Formula & System & Functional & Remark & Standard free energy change ΔG° at 25 °C [kJ mol⁻¹] \\
\hline
aqueous conversion of [Te(C4H4O6)(OH)2] (seesaw, singlet, ligand bound by 1 alcohol O and 1 carboxyl O, protonated at alcohol O and carboxyl O) to [Te(C4H4O6)(OH)2(H2O)2] (octahedral, singlet, ligand bound by 1 alcohol O and 1 carboxyl O, protonated at alcohol O and carboxyl O) & balanced by liquid water; ligand, in any protonation state: L-tartrate & PBE0-D3(BJ)/SMD//B3LYP-D4 with no outer waters & not checked against measurements & 19.0 \\
the aqueous conversion of [WO3(C2H4NO2)(C2H5NO2)]⁻ (distorted octahedral, singlet, ligand bound by 1 amine N and 2 carboxyl O, protonated at amine N) to [WO2(C2H4NO2)(C2H5NO2)(OH)2]⁻ (octahedral, singlet, ligand bound by 1 amine N and 1 carboxyl O, protonated at amine N) & balanced by liquid water; ligand, in any protonation state: glycinate & ωB97M-V/SMD//B3LYP-D4 with no outer waters & not checked against measurements & 16.1 \\
the aqueous conversion of [Mn(C4H3O6)(H2O)3]⁻ (octahedral, sextet, ligand bound by 1 alcohol O and 2 carboxyl O, protonated at alcohol O) to [Mn(C4H4O6)(OH)(H2O)2]⁻ (octahedral, sextet, ligand bound by 2 alcohol OH and 1 carboxyl O, protonated at coordinated alcohol O ×2) & balanced by liquid water; ligand, in any protonation state: L-tartrate & r2SCAN-D4/SMD//B3LYP-D4 with no outer waters & not checked against measurements & 7.2 \\
the aqueous conversion of [Ge(C6H4O2)2(OH)(H2O)]⁻ (octahedral, singlet, ligand bound by 4 phenolic O) to [Ge(C6H4O2)(C6H5O2)(OH)2]⁻ (trigonal bipyramidal, singlet, ligand bound by 3 phenolic O, protonated at phenolic O) & balanced by liquid water; ligand, in any protonation state: catecholate & ωB97M-V/SMD//B3LYP-D4 with no outer waters & not checked against measurements & 10.5 \\